DFT results

collision-limit rate theory on ωB97M-V//ωB97X-D3(BJ) predicts that the gas-phase ligand exchange Ti(CH3)Cl3 + Al(CH3)3 → Ti(CH3)2Cl2 + Al(CH3)2Cl (remark: not checked against measurements; no saddle was found, and the real rate may be far lower; a second search found a slower path, over a saddle) has an upper limit to log₁₀ k at 100 °C (high-pressure limit, k in cm³ molecule⁻¹ s⁻¹) of -9.5, an upper limit to log₁₀ k at 200 °C (high-pressure limit, k in cm³ molecule⁻¹ s⁻¹) of -9.5, an upper limit to log₁₀ k at 300 °C (high-pressure limit, k in cm³ molecule⁻¹ s⁻¹) of -9.4 and an upper limit to log₁₀ k at 400 °C (high-pressure limit, k in cm³ molecule⁻¹ s⁻¹) of -9.4.

collision-limit rate theory on r²SCAN-D4//ωB97X-D3(BJ) predicts that the gas-phase ligand exchange TaCl5 + BH3 → TaHCl4 + BH2Cl (remark: not checked against measurements; no saddle was found, and the real rate may be far lower) has an upper limit to log₁₀ k at 100 °C (high-pressure limit, k in cm³ molecule⁻¹ s⁻¹) of -11.5, an upper limit to log₁₀ k at 200 °C (high-pressure limit, k in cm³ molecule⁻¹ s⁻¹) of -10.7, an upper limit to log₁₀ k at 300 °C (high-pressure limit, k in cm³ molecule⁻¹ s⁻¹) of -10.2 and an upper limit to log₁₀ k at 400 °C (high-pressure limit, k in cm³ molecule⁻¹ s⁻¹) of -9.8.

collision-limit rate theory on CCSD(T)//ωB97X-D3(BJ) predicts that the gas-phase ligand-exchange reaction ZrF4 + AlH(CH3)2 → ZrHF3 + Al(CH3)2F (remark: not checked against measurements; no saddle was found, and the real rate may be far lower; the pair may be trapped as a complex) has an upper limit to log₁₀ k at 100 °C (high-pressure limit, k in cm³ molecule⁻¹ s⁻¹) of -12.0, an upper limit to log₁₀ k at 200 °C (high-pressure limit, k in cm³ molecule⁻¹ s⁻¹) of -11.3, an upper limit to log₁₀ k at 300 °C (high-pressure limit, k in cm³ molecule⁻¹ s⁻¹) of -10.8 and an upper limit to log₁₀ k at 400 °C (high-pressure limit, k in cm³ molecule⁻¹ s⁻¹) of -10.5.

collision-limit rate theory on PBE0-D3(BJ)//ωB97X-D3(BJ) predicts that the gas-phase ligand-exchange reaction HfF4 + AlH(CH3)2 → HfHF3 + Al(CH3)2F (remark: not checked against measurements; no saddle was found, and the real rate may be far lower; one step's saddle wasn't found in DFT; the pair may be trapped as a complex) has an upper limit to log₁₀ k at 100 °C (high-pressure limit, k in cm³ molecule⁻¹ s⁻¹) of -11.6, an upper limit to log₁₀ k at 200 °C (high-pressure limit, k in cm³ molecule⁻¹ s⁻¹) of -11.0, an upper limit to log₁₀ k at 300 °C (high-pressure limit, k in cm³ molecule⁻¹ s⁻¹) of -10.6 and an upper limit to log₁₀ k at 400 °C (high-pressure limit, k in cm³ molecule⁻¹ s⁻¹) of -10.3.

collision-limit rate theory on ωB97M-V//ωB97X-D3(BJ) gives the gas-phase ligand exchange ScCl3 + AlH3 → ScHCl2 + AlH2Cl (remark: not checked against measurements; no saddle was found, and the real rate may be far lower; the pair may be trapped as a complex) an upper limit to log₁₀ k at 100 °C (high-pressure limit, k in cm³ molecule⁻¹ s⁻¹) of -15.3, an upper limit to log₁₀ k at 200 °C (high-pressure limit, k in cm³ molecule⁻¹ s⁻¹) of -13.7, an upper limit to log₁₀ k at 300 °C (high-pressure limit, k in cm³ molecule⁻¹ s⁻¹) of -12.6 and an upper limit to log₁₀ k at 400 °C (high-pressure limit, k in cm³ molecule⁻¹ s⁻¹) of -11.8.

collision-limit rate theory on PW6B95-D3(BJ)//ωB97X-D3(BJ) gives the gas-phase ligand exchange ScBr3 + Al(CH3)3 → Sc(CH3)Br2 + Al(CH3)2Br (remark: not checked against measurements; no saddle was found, and the real rate may be far lower; the pair may be trapped as a complex) an upper limit to log₁₀ k at 100 °C (high-pressure limit, k in cm³ molecule⁻¹ s⁻¹) of -14.6, an upper limit to log₁₀ k at 200 °C (high-pressure limit, k in cm³ molecule⁻¹ s⁻¹) of -13.2, an upper limit to log₁₀ k at 300 °C (high-pressure limit, k in cm³ molecule⁻¹ s⁻¹) of -12.2 and an upper limit to log₁₀ k at 400 °C (high-pressure limit, k in cm³ molecule⁻¹ s⁻¹) of -11.6.

collision-limit rate theory on PBE0-D3(BJ)//ωB97X-D3(BJ) predicts that the gas-phase ligand exchange TaI5 + Al(CH3)2Cl → TaClI4 + Al(CH3)2I (remark: not checked against measurements; no saddle was found, and the real rate may be far lower) has an upper limit to log₁₀ k at 100 °C (high-pressure limit, k in cm³ molecule⁻¹ s⁻¹) of -9.7, an upper limit to log₁₀ k at 200 °C (high-pressure limit, k in cm³ molecule⁻¹ s⁻¹) of -9.6, an upper limit to log₁₀ k at 300 °C (high-pressure limit, k in cm³ molecule⁻¹ s⁻¹) of -9.6 and an upper limit to log₁₀ k at 400 °C (high-pressure limit, k in cm³ molecule⁻¹ s⁻¹) of -9.6.

collision-limit rate theory on PW6B95-D3(BJ)//ωB97X-D3(BJ) predicts that the gas-phase ligand-exchange reaction CuI + Al(CH3)3 → Cu(CH3) + Al(CH3)2I (remark: not checked against measurements; no saddle was found, and the real rate may be far lower; the pair may be trapped as a complex) has an upper limit to log₁₀ k at 100 °C (high-pressure limit, k in cm³ molecule⁻¹ s⁻¹) of -12.8, an upper limit to log₁₀ k at 200 °C (high-pressure limit, k in cm³ molecule⁻¹ s⁻¹) of -12.0, an upper limit to log₁₀ k at 300 °C (high-pressure limit, k in cm³ molecule⁻¹ s⁻¹) of -11.4 and an upper limit to log₁₀ k at 400 °C (high-pressure limit, k in cm³ molecule⁻¹ s⁻¹) of -11.1.

collision-limit rate theory on ωB97M-V//ωB97X-D3(BJ) predicts that the gas-phase ligand-exchange reaction Ti(CH3)Cl3 + AlH3 → TiH(CH3)Cl2 + AlH2Cl (remark: not checked against measurements; no saddle was found, and the real rate may be far lower) has an upper limit to log₁₀ k at 100 °C (high-pressure limit, k in cm³ molecule⁻¹ s⁻¹) of -10.6, an upper limit to log₁₀ k at 200 °C (high-pressure limit, k in cm³ molecule⁻¹ s⁻¹) of -10.1, an upper limit to log₁₀ k at 300 °C (high-pressure limit, k in cm³ molecule⁻¹ s⁻¹) of -9.7 and an upper limit to log₁₀ k at 400 °C (high-pressure limit, k in cm³ molecule⁻¹ s⁻¹) of -9.5.

collision-limit rate theory on PBE0-D3(BJ)//ωB97X-D3(BJ) predicts that the gas-phase ligand-exchange reaction NiCl2 + BH3 → NiHCl + BH2Cl (remark: not checked against measurements; no saddle was found, and the real rate may be far lower; the pair may be trapped as a complex) has an upper limit to log₁₀ k at 100 °C (high-pressure limit, k in cm³ molecule⁻¹ s⁻¹) of -13.8, an upper limit to log₁₀ k at 200 °C (high-pressure limit, k in cm³ molecule⁻¹ s⁻¹) of -12.4, an upper limit to log₁₀ k at 300 °C (high-pressure limit, k in cm³ molecule⁻¹ s⁻¹) of -11.5 and an upper limit to log₁₀ k at 400 °C (high-pressure limit, k in cm³ molecule⁻¹ s⁻¹) of -10.8.

collision-limit rate theory on PW6B95-D3(BJ)//ωB97X-D3(BJ) predicts that the gas-phase ligand exchange Al(CH3CH(CH3)O)(CH3)2 + Zn(C2H5)2 → Al(CH3CH(CH3)O)(C2H5)(CH3) + Zn(C2H5)(CH3) (remark: not checked against measurements; no saddle was found, and the real rate may be far lower) has an upper limit to log₁₀ k at 100 °C (high-pressure limit, k in cm³ molecule⁻¹ s⁻¹) of -9.8, an upper limit to log₁₀ k at 200 °C (high-pressure limit, k in cm³ molecule⁻¹ s⁻¹) of -9.7, an upper limit to log₁₀ k at 300 °C (high-pressure limit, k in cm³ molecule⁻¹ s⁻¹) of -9.7 and an upper limit to log₁₀ k at 400 °C (high-pressure limit, k in cm³ molecule⁻¹ s⁻¹) of -9.7.

collision-limit rate theory on PBE0-D3(BJ)//ωB97X-D3(BJ) gives the gas-phase ligand-exchange reaction HfCl4 + AlI3 → HfCl3I + AlClI2 (remark: not checked against measurements; no saddle was found, and the real rate may be far lower) an upper limit to log₁₀ k at 100 °C (high-pressure limit, k in cm³ molecule⁻¹ s⁻¹) of -10.1, an upper limit to log₁₀ k at 200 °C (high-pressure limit, k in cm³ molecule⁻¹ s⁻¹) of -9.9, an upper limit to log₁₀ k at 300 °C (high-pressure limit, k in cm³ molecule⁻¹ s⁻¹) of -9.9 and an upper limit to log₁₀ k at 400 °C (high-pressure limit, k in cm³ molecule⁻¹ s⁻¹) of -9.8.

collision-limit rate theory on PW6B95-D3(BJ)//ωB97X-D3(BJ) gives the gas-phase conversion of IrCl(CO)3 to Ir(NH2NH)(CO)3 via protonolysis by N2H4 with release of HCl (remark: the same calculation in ωB97M-V missed its lab check on rates; no saddle was found, and the real rate may be far lower) an upper limit to log₁₀ k at 100 °C (high-pressure limit, k in cm³ molecule⁻¹ s⁻¹) of -21.8, an upper limit to log₁₀ k at 200 °C (high-pressure limit, k in cm³ molecule⁻¹ s⁻¹) of -19.2, an upper limit to log₁₀ k at 300 °C (high-pressure limit, k in cm³ molecule⁻¹ s⁻¹) of -17.5 and an upper limit to log₁₀ k at 400 °C (high-pressure limit, k in cm³ molecule⁻¹ s⁻¹) of -16.3.

collision theory for hard spheres 5 Å across predicts that the gas-phase oxidative addition Ir(acac) + CH3CH2I → Ir(C2H5)(acac)I (acac: acetylacetonate) (remark: not checked against measurements; no saddle was found, and the real rate may be far lower; may be far slower at low pressure; a second search found a slower path, over a saddle; backside and radical paths weren't searched) has an upper limit to log₁₀ k at 100 °C (high-pressure limit, k in cm³ molecule⁻¹ s⁻¹) of -9.7, an upper limit to log₁₀ k at 200 °C (high-pressure limit, k in cm³ molecule⁻¹ s⁻¹) of -9.6, an upper limit to log₁₀ k at 300 °C (high-pressure limit, k in cm³ molecule⁻¹ s⁻¹) of -9.6 and an upper limit to log₁₀ k at 400 °C (high-pressure limit, k in cm³ molecule⁻¹ s⁻¹) of -9.5.

collision-limit rate theory on ωB97M-V//ωB97X-D3(BJ) predicts that the gas-phase ligand exchange ZrCl4 + Al(CH3)3 → Zr(CH3)Cl3 + Al(CH3)2Cl (remark: not checked against measurements; no saddle was found, and the real rate may be far lower; a second search found a slower path, over a saddle) has an upper limit to log₁₀ k at 100 °C (high-pressure limit, k in cm³ molecule⁻¹ s⁻¹) of -10.0, an upper limit to log₁₀ k at 200 °C (high-pressure limit, k in cm³ molecule⁻¹ s⁻¹) of -9.8, an upper limit to log₁₀ k at 300 °C (high-pressure limit, k in cm³ molecule⁻¹ s⁻¹) of -9.6 and an upper limit to log₁₀ k at 400 °C (high-pressure limit, k in cm³ molecule⁻¹ s⁻¹) of -9.5.

collision theory for hard spheres 5 Å across gives the gas-phase insertion Al(CH3CH(CH3)O)(CH3)2 + SiCl2 → Al(CH3CH(CH3)O)(SiCl2CH3)(CH3) (remark: not checked against measurements; no saddle was found, and the real rate may be far lower; may be far slower at low pressure) an upper limit to log₁₀ k at 100 °C (high-pressure limit, k in cm³ molecule⁻¹ s⁻¹) of -9.5, an upper limit to log₁₀ k at 200 °C (high-pressure limit, k in cm³ molecule⁻¹ s⁻¹) of -9.5, an upper limit to log₁₀ k at 300 °C (high-pressure limit, k in cm³ molecule⁻¹ s⁻¹) of -9.4 and an upper limit to log₁₀ k at 400 °C (high-pressure limit, k in cm³ molecule⁻¹ s⁻¹) of -9.4.